Calculated properties

Compound, System, Theory, Remark, Desorption energy of the gas-phase product [eV]
α-cristobalite SiO2(101) at a single-silanol coverage of 4.9 groups/nm², "etch step (*O)3Si(OH) + H2O(g) + NH3(g) → (*O)2Si(OH)2 + *OH + NH3(g) (H2O breaking the Si-O back bond, with NH3 as the proton's relay), cell area 1.63 nm²", HSE06-D3(BJ)//r2SCAN+rVV10 with a CCSD(T) cluster correction, not checked against measurements; a better way to the gas may need less, 0.55